Computed values

| Crystal | Symmetry | Functional | Remark | ω_max(Γ) [1/cm] |
|---|---|---|---|---|
| tetragonal Au₂YSi₂ | I4/mmm | r2SCAN | without LO-TO splitting | 485 |